Simulation summary

compound & space group & case & method & remark & result & experiment \\
\hline
HfSe3 & P21/m & -0.5% biaxial strain in the (001) plane & r2SCAN+D3(BJ) & without LO-TO splitting & top optical phonon 292 cm⁻¹ & unstrained HfSe3 (type B, P21/m): highest zone-centre phonon = 296 cm⁻¹ (Ag diatomic stretching mode, Raman scattering) \\
monoclinic Co₃Pt₆Cu₂Ni & #12 & - & r²SCAN & - & volume 13.5 Å³ per atom & - \\
monoclinic Ti₆Al₃CN₂ & #12 & in the unit cell of Hf₆Al₃CN₂ & r²SCAN & - & density of states within about 0.4 eV of the Fermi level 0.649 states/eV per atom & - \\
MgCdTe2 & I-42d & - & PET-OMAD-S (machine-learned potential) & - & mean lattice thermal conductivity at 300 K 4.562 W/(m K); lattice thermal conductivity across the c axis at 300 K 4.537 W/(m K); lattice thermal conductivity along the c axis at 300 K 4.612 W/(m K); mean lattice thermal conductivity at 300 K with a single isotope of each element 4.632 W/(m K) & - \\